First-principles data

trigonal GeZr₂S₃Se₃ (space group P3m1); rVV10; heat of formation -1.1 eV/atom